At the r2SCAN+rVV10 level, the (0001) surface of BaIn2P2 in P63/mmc (ending in half a plane of Ba over P, from the bulk band edges) (remark: The ionisation energy lies outside the usual range, so it may be wrong) shows an EA of 0.60 eV.
At the r2SCAN+rVV10 with HSE06 band edges level, an O_Sb center in ZnSnSbAs in Cc shows a transition level ε(1−/1+) measured from the VBM of 0.14 eV and a transition level ε(1−/1+) measured down from the CBM of 0.38 eV.
At the DFT (r2SCAN) level, the N_O–Y_Hf pair in monoclinic HfO2 in P21/c (remark: the host may rearrange around N_O–Y_Hf(+2)) shows a transition level ε(2+/3+) measured from the VBM of 0.71 eV.
According to DFT (r2SCAN), the (102) chalcopyrite Ga0.5Al0.5As surface (outermost layer GaAlAs2, subsurface GaAlAs2) has an As surface-atom displacement along the outward normal, referenced to the slab center of 0.22 Å, a Ga surface-atom displacement along the outward normal, referenced to the slab center of -0.47 Å and an Al surface-atom displacement along the outward normal, referenced to the slab center of -0.45 Å.